Formula; Case; Theory; Remark; Energy relative to bulk rutile (P42/mnm) and free HCl and H2O at 0 K [meV per cation]
a free-standing (101) film of 6 cation layers cut from rutile (P42/mnm) TiO2; 2×1 cell, with 1 × (O replaced by 2 Cl) on each face per 50 Å² cell; r²SCAN+rVV10; "not checked against measurements; these methods wrongly put other TiO2 phases below rutile"; 243.5